Computed values

r2SCAN+rVV10 predicts that the etch step (*Ge)2(*GeBr)GeBr + HBr(g) → (*Ge)2GeBr2 + *GeHBr (HBr breaking the Ge-Ge dimer bond) on Br-terminated Ge(100)-(2×1) (one Br per dimer atom) (1.28 nm² surface cell) has a Ge-Br distance at the transition state (a bond that the reaction forms) of 2.74 Å, a Ge-H distance at the transition state (a bond that the reaction forms) of 1.85 Å, a scissile Br–H bond length in the transition structure of 1.62 Å, a scissile Ge–Ge bond length in the transition-state geometry of 3.01 Å and a ν_imag(TS) (lower bound) of 552 cm⁻¹.
r2SCAN+rVV10 predicts that Sb_Sn point defect in suspended monolayer 1T-SnSe2 (remark: not checked against measurements) has an E_form of the neutral defect relative to elemental solid Sb and α-Sn of 0.92 eV.
LDA predicts that Y/Nb co-substituted Pca2₁ Hf0.5Zr0.5O2 (Y on 12.5% of cation sites, Nb on 12.5% of cation sites) (fully relaxed Hf12Zr12Y4Nb4O64 supercell, one special quasi-random structure) (remark: not checked against measurements) has a bulk modulus K (VRH) of 215 GPa and an arithmetic mean of the Voigt and Reuss shear moduli of 107 GPa.
PBE0-D3(BJ)//ωB97X-D3(BJ) gives gaseous NiCl⁺ (triplet, cation of: nickel monochloride) (remark: the singlet is spin-contaminated, so the true gap is probably about twice this) a ΔE(triplet → singlet) excluding zero-point energy of 0.51 eV.
r2SCAN predicts that an O atom (bonded to 3 In and 1 Ga; 3.14 Å from the defect) at interstitial H (charge -1; as H on metal; nearest metals Zn at 1.8 Å, Zn at 2.0 Å, Ga at 2.0 Å, Ga at 2.8 Å and Zn at 3.1 Å) in amorphous InGaZnO4 (cooled at 3 K/ps) (remark: not checked against measurements; a learned potential made the glass; usually not the lowest form at this charge; without the cell's charged background, about 0.2 eV higher per unit of positive charge; with the core hole its sign may differ) has an initial-state O 1s core-level binding energy shift relative to the O average in the defect-free film of 0.03 eV and an initial-state chemical shift of the O 1s XPS binding energy from the same atom's defect-free value of -0.04 eV.
DD-r2SCAN gives interstitial O in β-Ga2O3 [C2/m] (in its lowest form at each charge) (remark: not checked against measurements) an E(+/0) - E_VBM of 2.10 eV, a pressure coefficient of the (+1/0) transition level relative to the valence band maximum of -5 meV/GPa and a rate of change with pressure of EC − ET for the (+1/0) level of 49 meV/GPa.
transition-state theory on HSE06-D3(BJ)//r2SCAN+rVV10 gives the reaction O-H* + Hf(MeCp)2Me(OMe) → O-Hf(MeCp)2Me* + MeOH (Hf(MeCp)2Me(OMe) = methoxo(methyl)bis(methylcyclopentadienyl)hafnium) at a full inhibitor layer of trimethoxy(propyl)silane (bound by Si(nPr)(OMe)3 + H* → SiC5H13O2* + CH4O; 2.8 per nm²), less one molecule per cell, on amorphous SiO2 with 4.1 OH per nm² (1.45 nm² cell, gas at 10 Pa) (remark: not checked against measurements; one patch of a glass that a learned potential made; the slab has a lower form; with estimated vibrations) a kB T² d ln k/dT for the reaction from the adsorbed state at 250 °C of 0.92 eV, a log10(k/s⁻¹) from the adsorbed state at 250 °C of 1.2 and a log10 of the reaction probability per surface collision at 250 °C of -9.9.
transition-state theory on rev-vdW-DF2//r2SCAN+rVV10 gives the reaction PhPO3H2 → C6H6O3P* + H* (by C-H scission; PhPO3H2 = phenylphosphonic acid) on bare ruthenium(0001) (supercell area 1.01 nm², p_gas = 10 Pa) (remark: this method missed its lab check on sticking probabilities; assumes that the H is carried off; with estimated vibrations) a base-10 logarithm of the per-site net rate in s⁻¹ at 150 °C, assuming no competing reactions of 4.2, a base-10 logarithm of the per-site net rate in s⁻¹ at 250 °C, assuming no competing reactions of 4.3, a base-10 logarithm of the per-site net rate in s⁻¹ at 350 °C, assuming no competing reactions of 4.2 and a base-10 logarithm of the per-site net rate in s⁻¹ at 450 °C, assuming no competing reactions of 4.2.
HSE06 gives wurtzite Al0.75Sc0.25N with 12.5% Zn on the cation sublattice compensated by V_N on 4.17% of N sites (zero stress, single Al30Sc12Zn6N46 SQS, monodomain state) (remark: the same calculation in r2SCAN+rVV10 missed its lab check) a piezoelectric strain constant d33 of 18.4 pm/V, a piezoelectric strain constant d31 of -6.5 pm/V, a piezoelectric strain constant d15 of -2.5 pm/V and a substrate-clamped piezoelectric response d33,f along c of 11.23 pm/V.
HISS gives Cl_O in amorphous In-Zn oxide (In:Zn = 2:1) (remark: a learned potential made the glass; not checked against measurements; some sites trap no further electrons; some of its traps are shallow in r2SCAN, and may ionise in a larger cell) a std. dev. of the charge-state transition level ε(+1/-1) over sites of 0.49 eV.
r2SCAN with a full core hole gives an O atom (neighbours Ga at 1.86 Å (which has 4 O), Ga at 1.97 Å (5 O), In at 2.11 Å (6 O); 2.4 Å from the defect) at an O vacancy (charge 0; the missing O was bonded to 2 Ga and 1 Zn; nearest metals Zn at 1.5 Å, Ga at 1.6 Å, Ga at 2.3 Å, Ga at 2.5 Å and Ga at 3.4 Å) in amorphous In-Ga-Zn-O (In:Ga:Zn = 2:1:1) (remark: such values missed their lab check; a learned potential made the glass) an O K-edge onset energy relative to that of the same atom in the defect-free cell of -0.51 eV and an E_centroid(with defect) − E_centroid(without defect) for the same atom's O K-edge absorption of -0.25 eV.
HSE06 on r2SCAN geometries gives an O atom (bonded to 1 Ga and 2 Zn; 3.91 Å from the defect) at an O vacancy (charge 0; the missing O was bonded to 1 In, 1 Ga and 2 Zn; nearest metals In at 1.5 Å, Zn at 2.2 Å, Zn at 2.3 Å, Ga at 2.7 Å and Zn at 3.5 Å) in amorphous In-Ga-Zn-O (In:Ga:Zn = 1:1:2) (remark: such values missed their lab check; a learned potential made the glass) a ¹⁷O NMR quadrupolar coupling parameter C_Q of 5.05 MHz.